Simulation summary

* Cd4SnSTe2Se2 [C2/m]: DFT (r2SCAN) electronic DOS in a window of about ±0.4 eV centered on the Fermi energy 0.119 states/eV per atom
* cotunnite hafnium oxide, substitutional Mg on the Hf site, 1 out of 8: OFR2 M_tot per cell 2 Bohr magnetons, maximum local spin moment 0.472 Bohr magnetons